PtTeCl2 in P21/m, #11, Se incorporated on the Cl sublattice (1-fold site), site fraction 1/16 | PBEsol+SOC (remark: doubtful: the moment doesn't fit the electron count, so bands are partly filled on this k-mesh) | total spin moment ms of the cell 0.758 μ_B | largest local spin magnetic moment μ_spin 0.243 μ_B | maximum absolute m_orb over all atomic sites 0.010 μ_B
Al6C3N2 in R-3m, #166, Ti incorporated on the Al sublattice (next to 1 N), site fraction 1/24 | TM (remark: doubtful) | total spin moment ms of the cell 0.143 μ_B | largest local spin magnetic moment μ_spin 0.115 μ_B
InGaAlSb3 in P3m1, neutral In vacancy (site 2 of 2), 36-atom cell | HSE06 (remark: doubtful) | total spin moment ms of the cell 0.001 μ_B | largest local spin magnetic moment μ_spin 0.180 μ_B
trirutile Ta2NiO6, Ca incorporated on the Ta sublattice, site fraction 1/8 | HSE06 | total spin moment ms of the cell 5 μ_B | largest local spin magnetic moment μ_spin 1.551 μ_B
Al5GaPAs5 in R3, #146, neutral vacant As site (site 3 of 3), 24-atom supercell | r2SCAN | total spin moment ms of the cell 1.001 μ_B | largest local spin magnetic moment μ_spin 0.150 μ_B
dolomite-type MgSrC2O6, Ga incorporated on the C sublattice, site fraction 1/8 | optB88-vdW | total spin moment ms of the cell 0.999 μ_B | largest local spin magnetic moment μ_spin 0.142 μ_B
VInO4-V, Hg incorporated on the In sublattice, site fraction 1/4 | PBEsol (remark: doubtful: the moment doesn't fit the electron count, so bands are partly filled on this k-mesh) | total spin moment ms of the cell 0.585 μ_B | largest local spin magnetic moment μ_spin 0.078 μ_B
MgLi2Si in F-43m, #216, Pb incorporated on the Li sublattice (next to 4 Li and 4 Si), site fraction 1/32 | optB86b-vdW (remark: doubtful) | total spin moment ms of the cell 0.004 μ_B | largest local spin magnetic moment μ_spin 0.000 μ_B
rock-salt GaN in Fm-3m, Ca substituting for Ga, 1 in 16 | r2SCAN+D3(BJ)-ATM (remark: doubtful) | total spin moment ms of the cell 0.438 μ_B | largest local spin magnetic moment μ_spin 0.032 μ_B
Tl2ZrBr6 in R-3, Nb substituting for Zr, 1 in 4 | LDA | total spin moment ms of the cell 0.996 μ_B | largest local spin magnetic moment μ_spin 0.676 μ_B
Al2B4N5P in P1, #1, S incorporated on the N sublattice (site 2 of 3), site fraction 1/15 | rev-vdW-DF2 | total spin moment ms of the cell 0.999 μ_B | largest local spin magnetic moment μ_spin 0.117 μ_B
AuKCl4 in P21/c, #14, Mg incorporated on the Au sublattice (site 1 of 2), site fraction 1/4 | BLYP | total spin moment ms of the cell 1 μ_B | largest local spin magnetic moment μ_spin 0.443 μ_B
AlWO4 in C2/m, #12, Re incorporated on the Al sublattice, site fraction 1/8 | PBEsol+SOC (remark: doubtful: the moment doesn't fit the electron count, so bands are partly filled on this k-mesh) | total spin moment ms of the cell 2.245 μ_B | largest local spin magnetic moment μ_spin 1.766 μ_B | maximum absolute m_orb over all atomic sites 0.008 μ_B
ordered In0.25Al0.75P0.75Sb0.25 in R3m, #160, Zn incorporated on the Al sublattice (next to 4 P), site fraction 1/12 | PBEsol (remark: doubtful: the moment doesn't fit the electron count, so bands are partly filled on this k-mesh) | total spin moment ms of the cell 0.548 μ_B | largest local spin magnetic moment μ_spin 0.054 μ_B
MgZrTiO5 in Cmc21, N substituting for O (site 5 of 5), 10% N | LDA+U | total spin moment ms of the cell 1 μ_B | largest local spin magnetic moment μ_spin 0.522 μ_B
α-NdB3O6, La incorporated on the Nd sublattice, site fraction 1/4 | mBEEF | total spin moment ms of the cell 9 μ_B | largest local spin magnetic moment μ_spin 2.702 μ_B